Simulation summary

When MoCrSi$_{4}$C$_{6}$ [No. 156] is calculated with HSE, the E$_{form}$ is 0.11 eV atom⁻¹. When GaGeIO$_{6}$ [No. 149] (lattice fixed to that of GaPbIO$_{6}$) is calculated with G0W0+BSE, the exciton binding energy (lowest direct state) is 0.494 eV, the energy of the lowest optically active exciton is 3.329 eV and the refractive index at 589 nm including excitonic effects is 2.248.